{"compound": "Al2In2P2AsSb", "space_group": "P1, no. 1", "method": "SOGGA", "mean electron mass [m_e]": 0.11}
{"compound": "BaSr5Si2O10", "space_group": "Fmm2", "system": "-3.6% biaxial strain in the (001) plane, other dimensions held", "method": "PBEsol", "remark": "without LO-TO splitting", "top optical phonon [cm-1]": 956}
{"compound": "PbGe", "space_group": "Imm2, no. 44", "method": "HSE06", "density of states within about 0.2 eV of the Fermi level [states/eV per atom]": 0.109}
{"compound": "BaAuNiAs2", "space_group": "I-4m2, no. 119", "method": "SevenNet-0 (machine-learned potential)", "remark": "doubtful: it relaxed to a cell whose proportions differ from the given one's by over 8%", "volume [Å³/atom]": 22.5}